Simulation summary

Formula, Symmetry, System, Method, Remark, Result
V_O with added N near the a-Al₂O₃/a-InGa₃Zn₂O₈ interface, -, "within non-crystalline Al₂O₃, 0.4 Å from interface no. 2", HSE06, one site in one model, "integrated spin density in charge state +1 0.00 μB; shortest bond length of the N atom, to O, charge state +1 1.49 Å; q_IAO(N), charge state +1 -0.65 e"
monoclinic HfO₂, -, Pᵢ, DD-RSH-CAM, a lower state may be missing; an unsure finite-size correction; this method missed its lab check, (5+/3+) defect level above the top of the valence band 2.49 eV; (5+/3+) defect level below the bottom of the conduction band 4.29 eV
gas-phase reaction AsH2(NEt2) → AsH3 + EtN=CHMe, -, -, ωB97M-V//PBE0-D3(BJ), not checked against measurements, "ΔH^‡(298 K), single step 322.6 kJ mol⁻¹; G_TS − G_reactants at 298 K and 1 bar, single step 326 kJ mol⁻¹; G_TS − G_reactants at 500 K and 1 bar, single step 327 kJ mol⁻¹; G_TS − G_reactants at 700 K and 1 bar, single step 328 kJ mol⁻¹"
Si, -, "(Ge_{Si}–V_{Si}) defect complex, charge -1, spin 3/2, about C3v symmetry, nucleus: Ge with 3 Si at 2.44 Å, part of the defect, 3.43 Å from the atom with the most spin", DD-PBE0 on HSE06 geometries, the ground state is unsure; the isotropic part lacks core polarization, isotropic ⁷³Ge hyperfine constant -88.0 MHz; ⁷³Ge anisotropic hf coupling A_aniso (A∥ = A_iso + 2A_aniso) -3.50 MHz
reaction Ru(PhEt)(chd)* → Ru(cyclo[C(CHCH3)CHCHCHCHCH])(chd)* + H* on Ru(0001) precovered with 5.0 H per nm², -, "1.59 nm² cell, PhEt: ethylbenzene, chd: 1,3-cyclohexadiene", RPBE//rev-vdW-DF2, the search may have missed a lower arrangement of the layer, difference in gas-referenced transition-state energy between the covered and clean surfaces (covered − clean) 0.14 eV
gas-phase reaction Al(hfac)(CH3)2 → Al(CH3)2 + hfac, -, hfac: hexafluoroacetylacetonate, ωB97M-V//PBE0-D3(BJ), not checked against measurements, molar reaction enthalpy at 298 K 589.4 kJ mol⁻¹
reaction cyclo[C(CH2CH3)CH2CH2CHCH]* → EtCpH* + H* on Ni(111), -, EtCpH: 1-ethylcyclopentadiene, RPBE//rev-vdW-DF2, -, "forward barrier E_a,fwd, referenced to the adsorbed reactant 0.50 eV"
α-cristobalite SiO2(101) with 4.9 single silanols per nm², -, "band of the Hf-O stretch of OH bonded to Hf (mixed with the bend of OH bonded to Hf; the 2nd highest in wavenumber of 3 such; one mode per cell) at the reacting site before the step Hf-O-H* + ZrCl4 → Hf-O-ZrCl3* + HCl (earlier: HfCl4 binds at O-H and loses Cl as HCl, then H2O replaces the grafted group's Cl with OH, releasing HCl (three times)), 1.6 nm² cell", r2SCAN+rVV10, "such values missed their lab check in r2SCAN+rVV10; less sure, as it couples to atoms that were held", wave number (harmonic) 617 cm⁻¹
"amorphous mixed oxide of indium, gallium and zinc in the atomic proportions 5:1:3", -, "O atom (bonded to 2 In and 2 Zn; to 1 In and 2 Zn without the defect; 2.61 Å from the defect) at an O vacancy holding one H (charge +1; as H on metal; the missing O was bonded to 3 In and 1 Zn; nearest metals Zn at 1.6 Å, In at 2.1 Å, In at 2.6 Å, Zn at 3.0 Å and In at 3.0 Å)", r²SCAN, such values missed their lab check; a learned potential made the glass, oxygen-17 quadrupolar coupling C_Q -2.18 MHz; asymmetry parameter of the nuclear quadrupole interaction 0.64
the gas-phase dissociation MoO2Cl(OEt) → MoOCl(OEt) + O, -, -, ωB97M-V//ωB97X-D3(BJ), "not checked against measurements; unsure, as CCSD(T) disagrees", bond dissociation energy at 0 K 6.04 eV
Al, Fm3̄m, "unsupported nanowire of diameter 0.66 nm with its axis along [110], made, 6 atoms/cell, 300 K, I ∥ wire axis", RPBE on rescaled r2SCAN geometries, not checked against measurements, ballistic Landauer conductance at μ − E_F = -0.2 eV 6.90 G₀; ballistic Landauer conductance at μ − E_F = -0.1 eV 7.83 G₀; ballistic Landauer conductance at μ − E_F = +0.1 eV 9.95 G₀; ballistic Landauer conductance at μ − E_F = +0.2 eV 9.10 G₀
P at the coincidence interface of Ir(111) with N-terminated TiN(111), -, "one solute atom per 1.02 nm², matched at 16:13 surface cells, rotated by 13.9°, TiN strained by 0.8% and 0.8%", GGA-PBEsol, "the same calculation in r2SCAN missed its lab check; an idealized interface, with no sites tried inside the TiN", "Rice-Wang strengthening energy per solute atom (positive = strengthening, negative = embrittling), solute remaining on the TiN surface -0.75 eV"
rutile TiO₂ with 2 Al_Ti and 1 V_O per 8-f.u. cell, -, "lowest arrangement found, (101) film at 0% biaxial strain, space group Cm, the ideal rutile cell's axes, single domain at 0 K and fixed strain", LDA, the same calculation in r2SCAN+rVV10 missed its lab check; undoped rutile TiO2 comes out much too soft, cross-plane relative permittivity ε_r from the D–E chord between ±1 MV/cm 58.0; out-of-plane induced polarization at 1 MV/cm (stiffer sense) 4.96 μC/cm2; stored energy density at an out-of-plane field of 1 MV/cm in the stiffer direction 2.44 J/cm³
"the aqueous conversion of [Bi(C2H8N2)(H2O)5]³⁺ (capped trigonal prismatic, singlet, ligand bound by 2 amine N) to [Bi(C2H9N2)(OH)(H2O)5]³⁺ (pentagonal bipyramidal, singlet, ligand bound by 1 amine N, protonated at amine N)", -, "balanced by liquid water; ligand, in any protonation state: ethylenediamine", ωB97M-V/SMD//B3LYP-D4 with 12 explicit outer waters and a learned potential's vibrations, not checked against measurements; unsure by about 10 kJ/mol, ΔG° at 25 °C 10.0 kJ mol⁻¹
"O atom transfer from adsorbed CH₃O to the Al-terminated Al₃Ta(110) surface, leaving CH₃*", -, -, harmonic transition-state theory on rev-vdW-DF2, this method missed its lab check on barriers; a structure isn't fully relaxed, "decadic logarithm of the forward rate coefficient in s⁻¹ at 200 °C -1.3; decadic logarithm of the forward rate coefficient in s⁻¹ at 300 °C 1.4; decadic logarithm of the forward rate coefficient in s⁻¹ at 400 °C 3.3; 300 °C reverse rate constant per site at unit coverages, log10(k/s⁻¹) -6.7"
the gas-phase dissociative ionization e⁻ + 4-ClC6H4NH2 → C6H6N⁺ (SMILES Nc1cc[c]cc1) + Cl + 2 e⁻, -, parent molecule: 4-chloroaniline, CCSD(T)//ωB97X-D3(BJ), -, thermochemical threshold at 0 K 11.85 eV
β-N₄Si₃, -, "Cr_{Si}, charge -2, spin 2, about Cs symmetry, nucleus: Si with 4 N at 1.64 to 1.76 Å, 3.08 Å from the atom with the most spin, mean of 2 alike", r2SCAN on HSE06 geometries, -, net unpaired spin inside the atomic Voronoi polyhedron 0.022 electrons
amorphous InGaZnO4, -, "O atom (of a hydroxyl; neighbours Zn at 2.00 Å (which has 5 O), Zn at 2.07 Å (4 O), In at 2.16 Å (6 O); H at 0.994 Å; 0.99 Å from the defect) at interstitial H (charge +1; as a hydroxyl; nearest metals Zn at 2.3 Å, Zn at 2.4 Å, Zn at 2.5 Å, In at 2.5 Å and In at 2.7 Å)", r²SCAN, "not checked against measurements; a learned potential made the glass; without the cell's charged background, about 0.2 eV higher per unit of positive charge; with the core hole its sign may differ", "ΔE_B(O 1s, initial state) with respect to the pristine-film O average 0.61 eV; ΔE_B(O 1s, initial state) with respect to the same site in the defect-free cell 1.28 eV"
gas-phase abstraction Al(CH3CH(CH3)O)(CH3)2 + CH3 → Al(CH3CH(CH3)O)(CH2)(CH3) + CH4, -, -, PBE0-D3(BJ)//ωB97X-D3(BJ), -, ΔH of reaction at 298 K -23.6 kJ mol⁻¹
the gas-phase dissociation MoMe6⁻ → MoMe5 + CH3⁻, -, -, ωB97M-V//ωB97X-D3(BJ), not checked against measurements, ΔE_diss(0 K) 2.86 eV
"B–Ge pair (neutral atoms, isolated)", -, "lowest electronic state found, classical scattering, repulsive part of the potential, vs. center-of-mass energy", scalar-relativistic Hartree-Fock, not checked against measurements, momentum-transport cross section for collisions at 100 eV 2.11 Å²; momentum-transport cross section for collisions at 300 eV 1.11 Å²; momentum-transport cross section for collisions at 1000 eV 0.504 Å²; momentum-transport cross section for collisions at 3000 eV 0.200 Å²
adsorbate-free (111) surface of CoSi₂ with Si/Co/Si as its top three atomic layers, -, "Cl atom (bonded to Zr, and to Si of the surface; one of 2 alike) of intact adsorbed ZrCl4, θ = 0.91 nm⁻²", PBEsol ΔSCF on r2SCAN+rVV10 geometries, "not checked against measurements; at best metastable, as a reacted form is lower", Cl 2p3/2 binding energy shift relative to Cl bonded to Zr in gas-phase ZrCl₄ (work function of the adsorbate-free surface added) -1.99 eV
hcp Hf, P6₃/mmc, r²SCAN geometry, r²SCAN, -, mean Fermi velocity v_F 5.25 ×10⁵ m/s
rhombohedral LaAlO3, R-3c, interstitial Ti, HSE06, a lower state may be missing; the guest may have taken a host atom's site; a further charge may be stable; this method missed its lab check, "maximum stable charge state, q_max 4 e"
gaseous GeMeI⁺, -, "doublet, cation of: iodo(methyl)germanium", ωB97X-D3(BJ), -, internuclear separation R(Ge–C) 1.954 Å; internuclear separation R(Ge–I) 2.396 Å; C–Ge–I angle 118 deg
bare Mo(110) surface, -, "reaction RuCpEt(CO)2 → Ru(C5H5)Et(CO)* + CO* (RuCpEt(CO)2 = dicarbonyl(cyclopentadienyl)(ethyl)ruthenium), surface cell area 1.12 nm²", rev-vdW-DF2//r2SCAN+rVV10, not checked against measurements, "reaction energy before product desorption, relative to the separated reactants -4.18 eV"
a single Ru adatom on Ta(110) with Zn in a quarter of its top layer, -, -, r2SCAN+rVV10, the added element's arrangement is assumed, "minimum adatom–Ta distance in the ground-state adsorption geometry 2.41 Å; h_ad at the global-minimum site (zero at the clean surface's outermost atom) 1.29 Å; Bader charge at the most stable site -0.97 e; adatom local spin magnetic moment, magnitude, by Hirshfeld analysis at the energetically most favorable site 0.00 μB"
wurtzite Al0.83Sc0.17N with La on 8.33% of the cation sites, -, "stress-free, one quasi-random Al36Sc8La4N48 cell, single domain", HSE06, not checked against measurements, C11 288 GPa; C12 141 GPa; C13 116 GPa; C33 253 GPa; C44 87 GPa
Nb, Im3̄m, "unsupported nanowire of diameter 0.63 nm with its axis along [110], made, 8 atoms/cell, 300 K, I ∥ wire axis", RPBE on rescaled r2SCAN geometries, not checked against measurements; very sensitive to the Fermi level, ballistic Landauer conductance at μ − E_F = -0.2 eV 6.23 G₀; ballistic Landauer conductance at μ − E_F = -0.1 eV 5.15 G₀; ballistic Landauer conductance at μ − E_F = +0.1 eV 4.75 G₀; ballistic Landauer conductance at μ − E_F = +0.2 eV 5.81 G₀
polar orthorhombic (Pca21) Hf0.5Zr0.5O2 with Ce on 6.25% of the cation sites, -, "(001) film at +1% biaxial strain, one quasi-random Hf15Zr15Ce2O64 cell, single domain, axis 1 the long one and 3 along the polarization as counted from fluorite", r²SCAN, not checked against measurements, "effective piezoelectric coefficient d33,f of a clamped film along the film normal -4.87 pm/V"
atomic Cl adsorbed on Al-terminated θ-CuAl2(001) precovered with 3.4 CH3CH(CH2)CH3 per nm², -, supercell area of 1.46 nm², rev-vdW-DF2, the surface itself rearranges, net adsorbate charge (Bader partitioning of the electron density) -0.82 e; ΔΦ_ads 0.16 eV; harmonic ν_max of the adsorbate 265 cm⁻¹
amorphous Al₂O₃ surface bearing 7.2 OH groups per nm², -, "reaction [C2H3O2]* + Mo(cht)(CO)3 → [C2H3O2]Mo(cht)(CO)2* + CO (Mo(cht)(CO)3 = tricarbonyl(cycloheptatriene)molybdenum) at a full inhibitor layer of acetic acid (bound by AcOH + OH* → C2H3O2* + H2O; 5.4 per nm²), A = 1.11 nm², P = 10 Pa", transition-state theory on optB88-vdW//r2SCAN+rVV10, not checked against measurements; an unconfirmed saddle; one patch of a glass that a learned potential made; the reference layer relaxed to a lower form; the slab has a lower form; with estimated vibrations, Arrhenius activation energy for reaction from the adsorbed state (250 °C) 1.67 eV; base-10 logarithm of the unimolecular rate constant from the adsorbed state in s⁻¹ at 250 °C -2.7; common logarithm of the rate coefficient for the reverse process (per second) at 250 °C 8.0; log10 of the reactive sticking coefficient at 250 °C -13.2